| crystal | system | method | remark | result |
|---|---|---|---|---|
| amorphous oxide with a metal composition of In:Ga:Zn = 1:3:2 | O atom (bonded to 1 In, 1 Ga and 2 Zn; 3.02 Å from the defect) at interstitial H (charge -1; as a hydroxyl; nearest metals Ga at 2.4 Å, Ga at 2.7 Å, Ga at 2.7 Å, In at 2.7 Å and In at 2.8 Å) | LAK on r2SCAN geometries | such values missed their lab check; a learned potential made the glass; metals trap two of the electrons, and in HSE06 such forms are almost never as stable as charge +1 | quadrupole coupling C_Q of ¹⁷O 2.89 MHz |
| silicon | gallium substitutional adjacent to a sulfur substitutional, charge 0, spin 1/2, about C3v symmetry, nucleus: S with 3 Si at 2.39 to 2.40 Å and 1 Ga at 2.59 Å, part of the defect, 2.39 Å from the atom with the most spin | HSE | probably depends on the cell's size; the isotropic part lacks core polarization | principal ³³S hyperfine value (smallest in size) 238 MHz; principal ³³S hyperfine value (middle in size) 238 MHz; principal ³³S hyperfine value (largest in size) 246 MHz |
| amorphous oxide with a metal composition of In:Ga:Zn = 2:1:2 | O atom (bonded to 1 In, 1 Ga and 1 Zn; 2.68 Å from the defect) at an O vacancy holding two H (charge +2; as one H on metal and a hydroxyl; the missing O was bonded to 1 In, 1 Ga and 1 Zn; nearest metals Ga at 1.7 Å, In at 2.3 Å, Zn at 2.4 Å, In at 3.3 Å and Zn at 3.4 Å) | r²SCAN | not checked against measurements; a learned potential made the glass; without the cell's charged background, about 0.2 eV higher per unit of positive charge; with the core hole its sign may differ | initial-state O 1s binding-energy shift (relative to its element's mean in the defect-free film) 0.27 eV; initial-state O 1s binding-energy shift (relative to the same atom without the defect) -0.10 eV |
| amorphous In-Ga mixed oxide with a molar In-to-Ga ratio of 2:1 | O atom (bonded to 3 In; 3.51 Å from the defect) at an O vacancy (charge +2; the missing O was bonded to 2 In and 1 Ga; nearest metals Ga at 2.1 Å, In at 2.3 Å, In at 2.4 Å, In at 3.4 Å and In at 3.6 Å) | LAK on r2SCAN geometries | such values missed their lab check; a learned potential made the glass | quadrupole coupling C_Q of ¹⁷O 4.12 MHz |